First-principles data

Crystal; Space group; System; Functional; Remark; Fermi contact hyperfine parameter a of ⁷⁷Se [MHz]; ⁷⁷Se dipolar hyperfine constant T (A∥ = A_iso + 2T) [MHz]
diamond cubic Si; Fd-3m; Sb on Si's site next to Se on Si's site, charge 0, spin 1/2, about C3v symmetry, nucleus: Se with 3 Si at 2.42 Å, part of the defect, 2.42 Å from the atom with the most spin; DD-PBE0 on HSE06 geometries; "probably depends on the cell's size; the isotropic part lacks core polarization"; 703; 15.5